Calculated properties

one F atom replacing one O atom in a-InGaZnO₄ at a reduced density of 5.24 g/cm³, threefold O site in the pristine host, with Ga at 1.82 Å and In at 2.15 and 2.19 Å; HSE06 (relaxed in HSE06) (remark: a learned potential made the glass; not checked against measurements; one site in one model; includes a lasting rearrangement of the glass); trap depth Ec − Et (-/+): -0.57 eV